Calculated properties

Task: estimate the HSE06 result for Ca$_2$La$_4$Sn$_2$CN in I4/mmm (remark: doubtful: the cell and its end members may not have kept one structure).
Answer: energy of mixing ΔE$_{mix}$ (reference states: CaLa$_2$SnN and CaLa$_2$SnC, both in space group P4/mmm) -11.77 meV per atom